Computed values

[r²SCAN+U] orthorhombic Sc₃MoO₇ in #20, (110) face, outermost layer O, subsurface 2 O and 2 Sc and, on the other side, outermost layer O, subsurface 2 O: mean surface energy = 0.88 J/m², filled surface states above valence top = 0.30 eV, mean tensile surface stress averaged over directions = 2.1 N/m
[r2SCAN] hexagonal Ba₂La₃Si₇ in #189, (11-20) face, outermost layer half a layer of La, subsurface Ba₂Si and, on the other side, outermost layer half a layer of La, subsurface La: mean surface energy = 0.94 J/m², mean tensile surface stress averaged over directions = 0.9 N/m
[r2SCAN] orthorhombic SrAuZn₂Al in #44, (112) face, outermost layer Au, subsurface SrZnAl and, on the other side, outermost layer Zn, subsurface SrZnAl: mean surface energy = 0.84 J/m², mean tensile surface stress averaged over directions = 0.6 N/m
[r2SCAN] tetragonal tin monophosphide in #107, (101) face, outermost layer Sn, subsurface P and, on the other side, outermost layer P, subsurface Sn: mean surface energy = 0.35 J/m², mean tensile surface stress averaged over directions = 0.7 N/m
[r2SCAN] hexagonal TaCrSi in #189, (11-21) face, outermost layer 2 Si, subsurface 2 Ta and, on the other side, outermost layer CrSi, subsurface Ta: mean surface energy = 2.72 J/m², mean tensile surface stress averaged over directions = 1.8 N/m
[r2SCAN] Ta2CoAl3 in R-3m, (0001) surface, ending in 3 Al over Ta and, on the other side, ending in Ta over Co: mean surface energy = 2.66 J/m², mean tensile surface stress averaged over directions = 2.5 N/m
[r2SCAN] rhombohedral CaHf₄S₈ in #166, (0001) face, outermost layer 4 S, subsurface 4 Hf and, on the other side, outermost layer Ca, subsurface 4 S: mean surface energy = 0.43 J/m², mean tensile surface stress averaged over directions = -0.2 N/m
[r2SCAN] tetragonal Y₃Ir₂ in #140, (101) face, outermost layer Ir, subsurface Y and, on the other side, outermost layer Ir, subsurface YIr: mean surface energy = 1.29 J/m², mean tensile surface stress averaged over directions = 0.8 N/m
[r²SCAN+rVV10] orthorhombic Ba₃Ag₄Bi₄ in #71, (001) face, outermost layer BaBi₂, subsurface Ba and, on the other side, outermost layer Ba, subsurface 2 Ag: mean surface energy = 0.80 J/m², mean tensile surface stress averaged over directions = 0.3 N/m
[r2SCAN] kesterite Cu₂BeSnSe₄, (110) face, outermost layer half a layer of Se, subsurface CuBe and, on the other side, outermost layer half a layer of Se, subsurface Se and CuSn: mean surface energy = 0.56 J/m², mean tensile surface stress averaged over directions = 0.8 N/m
[r2SCAN] L12 LuAl₃ in #221, (110) face, outermost layer LuAl, subsurface 2 Al and, on the other side, outermost layer 2 Al, subsurface LuAl: mean surface energy = 1.56 J/m², mean tensile surface stress averaged over directions = 1.1 N/m
[r2SCAN] cubic Laves phase HfW₂, (100) face, outermost layer Hf, subsurface 2 W and, on the other side, outermost layer 2 W, subsurface Hf: mean surface energy = 3.48 J/m², mean tensile surface stress averaged over directions = 3.0 N/m